Computed values

| Formula | Space group | Theory | Pd quadrupolar coupling constant C$_Q$ (absolute value) [MHz] | Highest ν$_{NQR}$(Pd) [MHz] | Main component V$_{zz}$ of the EFG tensor at Zn [×10²¹ V/m²] | EFG asymmetry (Zn) | Zn quadrupolar coupling constant C$_Q$ (absolute value) [MHz] | Highest ν$_{NQR}$(Zn) [MHz] |
|---|---|---|---|---|---|---|---|---|
| LaPd$_3$Zn$_2$ | P6/mmm, #191 | r²SCAN | 151 | 44.8 | -6.09 | 0.00 | 18.0 | 5.39 |